HgS2TeZn2(100) surface (Imm2, no. 44), t_film = 6.0 Å by HSE06 hybrid DFT -> ⟨d_NN⟩ 2.393 Å, height difference between the highest and lowest nuclei in the film 4.921 Å, minimum nearest-neighbour distance 2.279 Å
AgBa4Ge (C2/c, no. 15), neutral carbon interstitial (C(i)), 24-atom supercell, elemental reference states by r2SCAN meta-GGA (remark: doubtful: it includes the strain energy of another functional's geometry) -> formation enthalpy 1.22 eV